First-principles data

With r2SCAN+rVV10, we obtain for the reaction Zn* + 2 F* + HBr(g) → ZnFBr(g) + HF(g) at the added Zn atom (originally bonded to 5 F) on ZnF2 (110) with one ZnF2 unit added (1.65 nm² cell) (remark: this method missed its lab check on which materials etch) an overall reaction energy, normalized per atom removed of 1.72 eV.
Calculations on a Cd–Si defect pair (Cd_{In}–Si_{In}) in zinc-blende InP (in its lowest form at each charge) with DFT-HSE06 yield a relaxation volume ΔV_rel of the 0 charge state of -17.4 Å3, a lowest (most negative or least positive) strain derivative of the formation energy among defect orientations, (001) biaxial tension, q = 0 of 62 meV/%, an upper bound over defect orientations of the formation energy change per unit tensile biaxial strain in the (001) plane, defect charge 0 of 74 meV/%, a strain derivative of the defect formation energy for uniaxial stress along [110] (tensile strain positive), charge state 0, minimum over defect orientations of 29 meV/% and a strain sensitivity of the defect formation energy under [110] uniaxial tensile stress, signed maximum over orientations (q = 0) of 36 meV/%.
Calculations on interstitial H in amorphous In-Ge-O with an In/Ge atomic ratio of 5/1 (charge +1, as a hydroxyl whose O is bonded to In at 2.21 Å, In at 2.23 Å, In at 2.29 Å, with the next O 1.85 Å from H) with DFT-r2SCAN (remark: a learned potential made the glass; this method's wavenumbers just missed their lab check) yield a harmonic vibrational frequency of the O-H stretch of 3358 cm-1, a length of the O–H bond of 0.985 angstrom and a q_Bader(H) of 0.59 e.
Calculations on B on Ga's site next to interstitial Ga in wurtzite GaN in P63mc (charge 0, spin 1/2, about Cs symmetry, nucleus: Ga with 3 N at 1.94 to 1.95 Å and 1 B at 2.00 Å, 2.99 Å from the atom with the most spin) with DFT-HSE06 (remark: the isotropic part lacks core polarization) yield an A_iso(⁶⁹Ga) of 705 MHz and a dipolar hyperfine coupling T(⁶⁹Ga) (A∥ = A_iso + 2T) of 46.1 MHz.
With rev-vdW-DF2, we obtain for an ordered monolayer of the amine C12H27N (R-NH2 → RNH2*, R = dodecyl) on bare WC(0001), ending in W (4.55 molecules per nm², 1 per cell) (remark: this kind of calculation missed its lab check) a monolayer thickness (top atom of the uncoated surface to top atom of the molecules, excluding H) of 14.7 angstrom.
Calculations on the gas-phase ion-pair formation e⁻ + PtCl2(tmeda) → PtCl(tmeda)⁺ + Cl⁻ + e⁻ (tmeda: tetramethylethylenediamine) with ωB97M-V//ωB97X-D3(BJ) (remark: not checked against measurements) yield a thermochemical threshold at 0 K of 6.38 eV.
Calculations on the pair of off-center substitutional N atoms on Ni sites in orthorhombic NiSi in Pnma (MnP type structure, 96-site supercell, 5.44 Å apart, on lattice sites 4.08 Å apart, sharing no host neighbours, each N beside 3 Si and 1 Ni) with DFT-r2SCAN yield a N displacement from the ideal lattice site (larger of 2 distinct values) of 1.04 angstrom.
Calculations on TS1, in water, for the OH⁻ anion, accompanied by N(CH3)4⁺, cleaving the Si-O bond of Si(OSiH3)3-OSiH3 (SiO2 cluster model) (3 further explicit waters, etchant at 1 mol/L, its parts already together, associative path; at this point: Si-O forms) with ωB97M-V/SMD//B3LYP-D4 yield a Si(central)–O(leaving) Wiberg index of 0.72, a q_IAO(central Si) of 1.89 e, a partial charge on the leaving oxygen from intrinsic atomic orbital analysis of -1.00 e and a Si-O Wiberg bond order (forming bond) of 0.18.